Computed values

Formula, Symmetry, Case, Theory, Remark, Result
rock-salt LuS, Fm-3m, -1% biaxial strain in the (110) plane, AM05+SOC, "doubtful: the k-mesh, or the interpolation on it, may be too coarse", mean density of states in a window of roughly ±0.2 eV centred on E_F 0.392 states/eV per atom; average v_F 9.567 10⁵ m/s
LiBiTeO6, Imma, -, HSE06@PBE, -, calculated band gap 1.68 eV
CsCl-type MnPd, -, -, DFT (PBEsol), -, magnetic moment 0.00 μ_B/atom
MgNiO2, R-3m, -, DFT-LDA, -, mean atomic volume 8.8 Å^3/atom
CuPt-type InGaAs2, -, -, DFT (PBE), -, mean atomic volume 26.7 Å^3/atom
PbSi2N4, I-42d, -, r²SCAN0, -, calculated band gap 3.00 eV
HfSSe, P3m1, +1% biaxial strain parallel to (0001), PBE+D3(BJ), -, energy relative to the unstrained structure 2.058 meV/atom; direction-averaged in-plane stress σ_ip (positive for tension) 1.493 GPa
NbMo, Cmmm, at 16 gigapascals, DFT (PBEsol), -, mean density of states in a window of roughly ±0.2 eV centred on E_F 0.575 states/eV per atom; average v_F 8.314 10⁵ m/s